Task: estimate the B3LYP-D4/C-PCM result for solution-phase Si(OH)3-F (in H2O) (initial state, bond at the dash not yet attacked).
Answer: silicon–fluorine separation along the bond to the leaving group 1.612 Å

Q: What does r²SCAN+rVV10//rev-vdW-DF2 give for the surface reaction AlH(CH3)2Br* → AlH(CH3)2* + Br* on the Al-terminated γ-TiAl(110) surface (remark: the same calculation in rev-vdW-DF2 missed its lab check; a bond is so stretched that an adsorbate may be little more than its pieces; the barrier may be far too high, as the path may not begin at the reactant's lowest pose; an earlier saddle may be higher; the slab's lower magnetic state isn't used)?
A: The activation energy from the adsorbed reactant is 0.69 eV.

Task: estimate the ωB97X-D3(BJ) result for gaseous ZnCl(NC4H8)⁺ (doublet, cation of: chloro(pyrrolidino)zinc).
Answer: E_ZPE 3.258 eV

Task: estimate the LAK on r²SCAN geometries result for an O atom (bonded to 2 In and 1 Zn; 3.59 Å from the defect) at an O vacancy holding one H (charge +1; as H on metal; the missing O was bonded to 1 In and 2 Zn; nearest metals In at 1.9 Å, Zn at 2.2 Å, Zn at 2.3 Å, Zn at 3.3 Å and In at 4.1 Å) in low-density a-InGaZnO4 (ρ = 5.24 g/cm³) (remark: such values missed their lab check; a learned potential made the glass; includes a lasting rearrangement of the glass).
Answer: ¹⁷O NMR quadrupolar coupling parameter C_Q 2.26 MHz